Computed values

HSE06-D3(BJ)//r²SCAN+rVV10 predicts that the reaction O-H* + HfCp2Cl2 → O-Hf(C5H5)Cl2* + CpH (HfCp2Cl2 = dichlorobis(cyclopentadienyl)hafnium) at a full inhibitor layer of acetic acid (bound by AcOH + OH* → C2H3O2* + H2O; 3.4 per nm²), less one molecule per cell, on amorphous SiO$_{2}$ surface with an OH density of 4.1 nm⁻² (cell footprint 1.45 nm²) (remark: not checked against measurements; one patch of a glass that a learned potential made; the slab has a lower form) has a transition-state energy (relative to the separated reactants) of 0.88 eV, an activation barrier (from the adsorbed state) of 1.96 eV, a shift of the transition-state energy by the inhibitor (inhibited less uninhibited surface, each at its best site) of 0.76 eV, a reaction energy (from the separated reactants to the adsorbed products) of -0.66 eV and a reaction energy (from the separated reactants to the separated products) of -0.21 eV.
r²SCAN-D4//ωB97X-D3(BJ) gives the gas-phase dissociative electron attachment e⁻ + MoO2(OMe) → MoO(OMe) + O⁻ (remark: not checked against measurements) a thermochemical threshold energy at 0 K of 5.05 eV.
harmonic transition-state theory on optB88-vdW//rev-vdW-DF2 gives the bond-breaking step that turns adsorbed AlCl2F into adsorbed AlCl2 plus fluorine adatom on Al/Rh-terminated RhAl(110) (remark: the same calculation in rev-vdW-DF2 missed its lab check on barriers) a log10 of the forward rate constant in s⁻¹ (200 °C) of 5.8, a log10 of the forward rate constant in s⁻¹ (300 °C) of 7.1, a log10 of the forward rate constant in s⁻¹ (400 °C) of 8.1, a log10 of the backward rate constant in s⁻¹ (300 °C, per site at unit coverages) of 11.1 and a log10 of the reaction probability per collision from the gas (300 °C) of 0.0.
PBEsol predicts that polar orthorhombic (Pca21) ZrO$_{2}$ with Be on 3.12% of the cation sites and compensating vacancies on 1.56% of the O sites ((111) film, +2% biaxial strain, Zr$_{31}$BeO$_{63}$ SQS cell, single domain, axis 1 = long axis, axis 3 ∥ P (fluorite reference)) (remark: not checked against measurements) has an elastic constant C11 of 271 GPa, an elastic constant C22 of 339 GPa, an elastic constant C33 of 342 GPa, an elastic constant C23 of 105 GPa, an elastic constant C13 of 81 GPa and an elastic constant C12 of 98 GPa.
r²SCAN+rVV10 gives wurtzite AlN co-doped with In (8.33% of cation sites) and Lu (8.33% of cation sites) (no applied stress, one SQS realization with cell contents Al$_{40}$In$_{4}$Lu$_{4}$N$_{48}$) a mean Bader charge of Al of 2.49 e, a mean Bader charge of In of 1.55 e, a mean Bader charge of Lu of 1.92 e and a mean Bader charge of N of -2.37 e.
r2SCAN predicts that B substituting for Si at the coincidence interface of tetragonal MoSi2(110) with β-Si3N4(0001) (substituting for Si 1.9 Å from the interface plane, one solute atom per 0.53 nm², matched at 3:1 surface cells, rotated by 29.9°, Si3N4 strained by 3.1% and 2.8%) (remark: not checked against measurements; an idealized interface, with no sites tried inside the Si3N4; the solute relaxes over 1 Å off that site) has a segregation energy from a substitutional site in bulk MoSi2 (negative if bound) of -0.44 eV.
DD-PBE0 gives an O vacancy holding one H in amorphous In-Zn oxide (In:Zn = 1:2) (over 21 sampled electron-trap-capable sites, E$_{C}$ − E$_{F}$ = 0 eV) (remark: a learned potential made the glass; not checked against measurements) a share of sites whose stable charge is +1 of 100 %.
HSE06-D3(BJ)//r²SCAN+rVV10 gives the etch step (*Ge)SiCl3 + Cl(g) → *Ge• + SiCl4(g) (Cl• breaking the last Si-Ge back bond, from the Si side; once the site has reacted with 2 Cl2; Ge in place of three of the site's Si neighbours) on Si(100)-(2×1) passivated with one Cl per dimer atom (two per dimer) (simulation cell with a 1.18 nm² cross-section parallel to the surface) (remark: not checked against measurements; includes the strain of a crowded layer; other bonds change too; without the halogen atom's spin-orbit coupling) a reaction energy (from the separated reactants to the separated products) of -4.11 eV and a reaction energy (from the separated reactants to the adsorbed products, before desorption) of -4.52 eV.
HISS gives P substituting for the Ge atom at a dangling-bond site (three Ge back bonds) near the Al$_{2}$O$_{3}$/Ge(001) interface (at a depth of 0.5 Å in Ge, measured from interface 2 between its lower (001) face and Al$_{2}$O$_{3}$) (remark: one site in one model; shallow levels aren't counted) a stable charge across the gap of Ge of 0.00 e.
PBEsol gives wurtzite AlN with zirconium substituted on 12.5% of cation sites and a compensating cation-vacancy concentration of 4.17% of cation sites (single-domain, fully relaxed Al$_{40}$Zr$_{6}$N$_{48}$ supercell, one special quasi-random structure) (remark: the same calculation in r2SCAN+rVV10 missed its lab check) a piezoelectric constant d33 of 14.7 pm/V, a piezoelectric constant d31 of -4.9 pm/V, a piezoelectric constant d15 of -2.8 pm/V and a piezoelectric constant d33,f of a clamped film (along c) of 10.21 pm/V.
PBEsol predicts that polar orthorhombic (Pca21) HfO$_{2}$ with Ca on 6.25% of the cation sites and compensating vacancies on 3.12% of the O sites ((111) growth plane, +2% biaxial strain, disorder represented by a single quasi-random Hf$_{30}$Ca$_{2}$O$_{62}$ supercell) (remark: not checked against measurements) has a lattice constant a of 5.274 Å, a lattice constant b of 5.064 Å and a lattice constant c of 5.115 Å.
r²SCAN+rVV10 gives the reaction Si2H6(g) → SiH3* + SiH3* (dissociative adsorption) at the two atoms of one dimer (bare Si and bare Si) on H-precovered Si(001)-(2×1), reaction site excepted, with one Ge atom in the subsurface directly under the site (cell cross-section 2.36 nm² parallel to the surface) a Si-Si distance at the transition state (a bond that the reaction forms, shorter of two) of 2.83 Å, a Si-Si distance at the transition state (a bond that the reaction forms, longer of two) of 3.28 Å, a Si-Si distance at the transition state (a bond that the reaction breaks) of 2.45 Å and a lower bound on the transition state's imaginary frequency of 124 cm-1.
ωB97M-V//PBE0-D3(BJ) gives the gas-phase reaction cyclo[C(CH2CH3)CH2CH2CH2CH] → cyclo[C(CH2)CH2CH2CH2CH] + CH3 a reaction enthalpy at 298 K of 315.1 kJ/mol.
PBE0-D3(BJ)//ωB97X-D3(BJ) gives the loss of CO from Ni(CO)$_{3}$(PF$_{3}$) to give Ni(CO)$_{2}$(PF$_{3}$) in the gas phase (remark: not checked against measurements) a bond dissociation energy at 0 K of 1.28 eV.
PBEsol predicts that tetragonal (P42/nmc) Hf$_{0.5}$Zr$_{0.5}$O$_{2}$ co-doped with 6.25 at.% In and 6.25 at.% Ta (cation basis) (no applied stress, one SQS realization with cell contents Hf$_{14}$Zr$_{14}$In$_{2}$Ta$_{2}$O$_{64}$) (remark: the same calculation in r2SCAN+rVV10 missed its lab check) has a mean static permittivity (at fixed strain) of 70.4, a lowest principal static permittivity (at fixed strain) of 19.1, a middle principal static permittivity (at fixed strain) of 89.7 and a highest principal static permittivity (at fixed strain) of 102.5.
PBEsol gives wurtzite AlN co-doped with Ca (8.33% of cation sites) and Ti (8.33% of cation sites) ((0001) growth plane, +1% biaxial strain, disorder represented by a single quasi-random Al$_{40}$Ca$_{4}$Ti$_{4}$N$_{48}$ supercell) (remark: the same calculation in r2SCAN+rVV10 missed its lab check) an optical permittivity perpendicular to c of 5.17 and an optical permittivity along c of 5.50.
RPBE ΔSCF on r²SCAN+rVV10 geometries predicts that a Si atom (bonded to 2 C and 2 N, and to N of the surface) of intact adsorbed SiMe2(NMe2)2 on clean c-TaN(100) with a distorted structure (surface coverage 0.65 nm⁻²) (remark: its lab check passed, but had no case like this; the thin slab distorts; the surface is metastable, as it has a lower form; partly dissociated, with a bond stretched by over 18%; the slab is probably too thin, so it may be 0.4 eV off) has a core-level Si 2p3/2 binding energy (from the Fermi level, calibrated to one measured line) of 101.72 eV.
r²SCAN + T-matrix and Boltzmann transport gives the boron monovacancy (V_B) in c-BAs (defects of charge -3 at 1 × 10²⁰ cm⁻³, no scattering by free electrons or holes) (remark: this method missed its lab check on dopants that give free carriers; a lower structure may have been missed; this charge state may not be the stable one) a lattice thermal conductivity at 300 K (free paths limited by boundaries to 20 nm) of 16.0 W/(m K), a lattice thermal conductivity at 300 K (free paths limited by boundaries to 100 nm) of 35.1 W/(m K) and a lattice thermal conductivity at 300 K (free paths limited by boundaries to 1000 nm) of 59.7 W/(m K).
r²SCAN-D4//ωB97X-D3(BJ) predicts that gaseous WCp2 (name: bis(cyclopentadienyl)tungsten) (remark: the singlet is spin-contaminated, so the true gap is probably about twice this) has an electronic energy of the singlet relative to the triplet of 0.16 eV.
PBEsol gives La-doped tetragonal (P42/nmc) ZrO$_{2}$ with La on 6.25% of cation sites and compensating vacancies on 1.56% of O sites (Zr$_{30}$La$_{2}$O$_{63}$ SQS supercell, one configuration, matched to the polar phase's (111) plane at -2% biaxial strain, own lowest-energy orientation) (remark: the same calculation in r2SCAN+rVV10 missed its lab check; functionals disagree widely) a mean static permittivity (at fixed strain) of 119.4, a static permittivity normal to the film (at fixed strain, with its fourfold axis at about 55° to the film's normal) of 209.6, a lowest principal static permittivity (at fixed strain) of 24.0, a middle principal static permittivity (at fixed strain) of 47.2 and a highest principal static permittivity (at fixed strain) of 286.9.
optB88-vdW//rev-vdW-DF2 predicts that the reaction NiCp(NO)(g) + 2/3 Si3H8(g) → NiSi2(s) + 2 C2H2(g) + CO(g) + 5/3 H2(g) + NH3(g) (remark: this method missed its lab check, putting depositions too far uphill) has an electronic reaction energy of 1.12 eV, a reaction free energy with each gas at 1 bar (200 °C) of -1.62 eV, a reaction free energy with each gas at 1 bar (300 °C) of -2.16 eV and a reaction free energy with each gas at 1 bar (400 °C) of -2.71 eV.
LAK ΔSCF on r²SCAN geometries gives the O atom (of those within 4 Å) whose 1s level changes most at an O vacancy holding one H (charge +1) in amorphous InGaZnO_x (In/Ga/Zn molar ratio 3/2/1) (remark: not checked against measurements; a learned potential made the glass; some sites include a lasting rearrangement of the glass) a scatter (1σ) of the core-level O 1s binding-energy shift (over 6 sites) of 0.65 eV.
r²SCAN + a Boltzmann size-effect model predicts that tetragonal Pd$_{5}$MgP in #123 ((110) surface orientation, in-plane transport direction orthogonal to [1$\bar{1}$0], no grain boundaries, purely diffuse surface scattering) (remark: not checked against measurements; its bulk resistivity comes from a calculation that missed its lab check) has a square-wire resistivity at 295 K (5 nm wide) of 21.9 μΩ cm, a square-wire resistivity at 295 K (10 nm wide) of 15.6 μΩ cm and a square-wire resistivity at 295 K (20 nm wide) of 12.3 μΩ cm.
HSE06 gives the C–N complex ($\mathrm{C_{O}}$–$\mathrm{N_{O}}$) in β-Ga$_{2}$O$_{3}$ (charge 0, spin 1/2, on the O site with 3 Ga at a mean 1.87 Å and the O site with 3 Ga at a mean 1.87 Å, about Cs symmetry, nucleus: N with 1 C at 1.43 Å and 3 Ga at 1.97 to 2.06 Å, part of the defect, 1.43 Å from the atom with the most spin) (remark: this charge is never the stable one; the sign means little, as η is near 1) a quadrupole coupling eQVzz/h of ¹⁴N of -1.89 MHz and a field-gradient asymmetry η of 0.90.
LAK ΔSCF on r²SCAN geometries predicts that an In atom (with a share of the trapped electrons; neighbours O at 2.06, 2.33, 2.33 and 2.45 Å; nearest metal Zn at 2.68 Å; 4.58 Å from the defect) at interstitial H (charge -1; as a hydroxyl; nearest metals Zn at 2.1 Å, Ga at 2.4 Å, In at 2.5 Å, Zn at 2.6 Å and Zn at 2.7 Å) in non-crystalline InGaZnO$_{4}$ (remark: not checked against measurements; a learned potential made the glass; metals trap two of the electrons, and in HSE06 such forms are almost never as stable as charge +1; includes a lasting rearrangement of the glass; without the cell's charged background, about 0.2 eV higher per unit of positive charge) has a core-level In 3d binding-energy shift (relative to its element's mean in the defect-free film) of -0.43 eV.
B2GP-PLYP-D3(BJ)//ωB97X-D3(BJ) predicts that the gas-phase dissociative ionization e⁻ + PHMe2 → PMe2 + H⁺ + 2 e⁻ (remark: not checked against measurements) has a thermochemical threshold energy at 0 K of 16.86 eV.
r²SCAN+rVV10 gives a free-standing (0001) film of 8 cation layers cut from layered hexagonal (P63/mmc) ZnO (Miller indices referred to a 3.4 × 3.4 × 4.4 Å cell, clean surface) (remark: not checked against measurements) a surface energy (mean of both faces) of 0.74 J/m², an energy relative to the bulk wurtzite (P63mc) phase of 223.2 meV per cation, an energy of the crystal that it was cut from relative to the bulk wurtzite (P63mc) phase of 106.9 meV per cation and a magnitude of the difference between its faces' vacuum levels of 0.01 eV.
r²SCAN ΔSCF on r²SCAN+rVV10 geometries predicts that a Hf atom (bonded to 4 Cl, and to 3 O of the surface) of intact adsorbed HfCl4 on hydroxylated (111)-oriented MgO slab with 13.1 bridged OH groups per nm² (surface coverage 1.09 nm⁻²) (remark: not checked against measurements; less sure for a transition metal in a compound) has a core-level Hf 4f7/2 binding-energy shift (relative to Hf bonded to 4 Cl in gaseous HfCl4) of -4.41 eV, an initial-state part of the Hf 4f7/2 shift (relative to Hf bonded to 4 Cl in gaseous HfCl4) of -3.38 eV and a final-state (screening) part of the Hf 4f7/2 shift (relative to Hf bonded to 4 Cl in gaseous HfCl4) of -1.03 eV.
PBE0-D3(BJ)//ωB97X-D3(BJ) gives the gas-phase dissociative electron attachment e⁻ + Rh(acac)(cod) → Rh(acac)⁻ + cod (acac: acetylacetonato, cod: 1,5-cyclooctadiene) (remark: not checked against measurements; a ground state's spin is unsure) a thermochemical threshold energy at 0 K of 3.19 eV.
optB88-vdW//rev-vdW-DF2 gives the reaction Al(C2H5)3* → Al(C2H5)2* + C2H5* on Al-terminated θ-CuAl2(001) precovered with 15.7 Al per nm² (1.46 nm² cell) (remark: the same calculation in rev-vdW-DF2 missed its lab check on clean surfaces' barriers; the surface itself rearranges; no saddle, as the path falls straight to the products) an energy of the proposed path's top above the adsorbed reactant of 0.09 eV and an energy of the proposed path's top relative to the gas-phase reactant of -1.15 eV.
HSE06 gives C on O's site in a stack of amorphous HfO2 between Pt(111) electrodes (1.2 Å from the electrode's outer plane at interface 1, at a site bonded to 2 Hf + 1 Pt, 9.9×10¹³ per cm²) (remark: one site in one model; the defect moves or rebonds away from this site; includes another atom's leaving its site; includes a wider rearrangement of the stack; run without spin; not checked against measurements) a formation energy at the electrode's Fermi level (against graphite and O2 molecules) of 2.42 eV.
ωB97M-V//ωB97X-D3(BJ) predicts that gaseous ReS⁺ (quintet, cation of: rhenium monosulfide) (remark: the triplet is spin-contaminated, so the true gap may differ much) has an electronic energy of the triplet relative to the quintet of 0.22 eV.